Calculated properties

HfZrTiN<sub>3</sub> [P3m1], uniaxial ε_[11-20] = +2.4%, ε<sub>⊥</sub> = 0 | PET-OMat-S (machine-learned potential) | elastic strain energy 7.962 meV per atom | uniaxial stress σ (positive in tension) 9.293 GPa
Pb<sub>3</sub>Si<sub>5</sub>C<sub>4</sub>Ge<sub>4</sub> [Pm] | PET-OMat-S (machine-learned potential) | bulk modulus B 68 GPa
NaAgSe [P4/nmm] | PBE | atomic volume 22 Å^3/atom
WSe<sub>2</sub>, freestanding sheet | rev-vdW-DF2 | average in-plane Young's modulus of the sheet 120.2 N/m
Ga<sub>2</sub>In<sub>3</sub>YN<sub>6</sub> [Amm2] | PET-OMAD-S (machine-learned potential) | atomic volume 12 Å^3/atom
MgIr2Al [Fm-3m], on the lattice of MgIr2Si | r2SCAN | average nearest-neighbor distance 2.590 angstrom | ⟨d⟩ from the Al site to its 8 NNs 2.590 angstrom
Hf3ZrO8 [Pmm2], +3% biaxial strain in the (010) plane | HSE06@PBE | calculated E<sub>gap</sub> 6.3 eV
NaLiFe<sub>2</sub>As<sub>2</sub> [P4mm] | MS2 (remark: doubtful: it includes the strain energy of another functional's geometry) | formation enthalpy -0.3 eV atom⁻¹
YCl<sub>3</sub> [P6<sub>3</sub>/m], uniaxial ε_[0001] = -2.4%, ε<sub>⊥</sub> = 0 | HSE06@PBE | calculated E<sub>gap</sub> 5.3 eV
HfW<sub>3</sub>O<sub>8</sub> [C2/m] | PBEsol | formation enthalpy -2.3 eV atom⁻¹
NbMoO<sub>5</sub> [Amm2] | r2SCAN | net magnetic moment μ 0.1 μB per atom
Pb2ZrTiO6 [Amm2], +2% uniaxial strain along [010], other dimensions held | LDA | effective mass of electrons 0.31 mₑ